Computed values

Formula & Space group & System & Method & Remark & Result \\
\hline
Ti$_2$Nb$_3$CN$_4$ & P$\bar{6}$m2 & neutral Nb-site vacancy (VNb) (site 2 of 2), 40-atom cell, μ$_i$ = μ$_i$(pure element) & r2SCAN+SOC & doubtful: it includes the strain energy of another functional's geometry & formation energy 3.62 eV \\
Mn$_2$CoSn & F$\bar{4}$3m & substitutional Ti impurity at the Mn site (TiMn) (next to 4 Mn and 4 Sn), 1/16 substitution & DFT (PBEsol) & doubtful: a reported test of magnetic order or of stability may not show what is said of it & total spin magnetic moment of the cell 19.76 μ_B \\
Hf$_4$MoPd & P4/mmm & - & r2SCAN+SOC & - & density of states within about 0.4 eV of the Fermi energy 1.137 states/eV per atom \\
AgAl$_2$In$_3$Se$_8$ & P$\bar{4}$ & - & DFT (r2SCAN) & - & volumetric mass density 4.945 g/cm^3; mean nearest-neighbour distance 2.457 Å; lattice parameter a 5.668 Å; lattice parameter c 11.89 Å; mean interatomic distance between indium and its 4 nearest neighbouring atoms 2.619 Å; mean interatomic distance between aluminum and its 4 nearest neighbouring atoms 2.409 Å \\